First-principles data

## methylated amorphous SiO2 as a model for SiOCH, with 2.8 Si–CH3 nm⁻² and 1.4 OH nm⁻², reaction O-H* + B2H6 → O-BH2* + BH3* + H2 (with further changes of bonds), A = 1.45 nm², P = 10 Pa
transition-state theory on ωB97M-V//r²SCAN+rVV10 results
remark: r2SCAN+rVV10 missed its lab check on sticking probabilities; one patch of a glass that a learned potential made; other bonds change too; the slab may have a lower form
Arrhenius activation energy E_a with the adsorbed state as initial state, T = 250 °C: 1.13 eV
log k (base 10, k in s⁻¹) for the surface reaction from the adsorbed state at 250 °C: 0.8
lg(k_rev/s⁻¹), T = 250 °C: 3.3
base-10 logarithm of the reactive sticking coefficient, 250 °C: -10.7